r2SCAN+rVV10 with HSE06 band edges predicts that Mg on Ge's site in Cu2MgGeTe4 [I-42m] (remark: further charges may be stable) has an unpaired-spin count for q = -1 of 1 and an unpaired-spin count for q = -2 of 0.00.

r2SCAN+rVV10 with HSE06 band edges predicts that Te on S's site in Ag2GeTe2S [Cmc21] (remark: Its formation energy is below zero at every Fermi level, so either the crystal takes up this defect in bulk, or a competing phase that would limit it isn't listed) has an unpaired-spin count for q = 0 of 0.00 and an unpaired-spin count for q = -1 of 1.

r2SCAN gives the (001) surface plane of As2Ba3Cr2O5Sc2 [I4/mmm, no. 139] (outermost layer a half layer of Ba, subsurface 2 O) a WF of 1.07 eV.

r2SCAN gives the (010) surface plane of AlNa3P2 [Ibam, no. 72] (outermost layer Na, subsurface P) an unoccupied surface-state position below the conduction band edge of 0.12 eV and a direction-averaged surface stress (tensile positive) of 0.7 N/m.